DFT results

Task: estimate the BEEF-vdW result for a neutral vacancy on the As sublattice (next to 3 Al and 1 Ga) in orthorhombic GaAl2As3 [Cmc21] (72-atom cell, μi = μi(pure element)) (remark: doubtful: it includes the strain energy of another functional's geometry).
Answer: defect formation enthalpy ΔHf 3.37 eV